Calculated properties

compound & symmetry & functional & result \\
\hline
Pt$_{3}$Ti$_{2}$ & No. 63 & r2SCAN & formation energy per atom -1.00 eV/atom \\
Y2Mn2O5 & I4/mmm & r2SCAN+U & density 4.25 g/cc; E$_{compound}$ − E$_{competing}$ phases 243 meV/atom \\